DFT results

LDA predicts that YSc3Ni4Bi4 (P-43m) (remark: doubtful: it includes the strain energy of another functional's geometry) has an energy of mixing from YNiBi and ScNiBi in the F-43m structure of 12.53 meV/atom.